First-principles data

a-InGaZnO4 (low density, 5.53 g/cc), O atom (bonded to 2 Ga and 1 Zn; 2.49 Å from the defect) at interstitial H (charge -1; as a hydroxyl; nearest metals Ga at 2.4 Å, Zn at 2.5 Å, Zn at 2.5 Å, Zn at 2.9 Å and Ga at 3.1 Å)
functional: r2SCAN
remark: not checked against measurements; a learned potential made the glass; it may ionize in a larger cell; metals trap two of the electrons, and in HSE06 such forms are almost never as stable as charge +1; includes a lasting rearrangement of the glass; without the cell's charged background, about 0.2 eV higher per unit of positive charge; with the core hole its sign may differ
O 1s binding energy shift without final-state effects, relative to the O average in the defect-free film: -0.33 eV
defect-induced initial-state shift in the O 1s binding energy of the same atom: -0.49 eV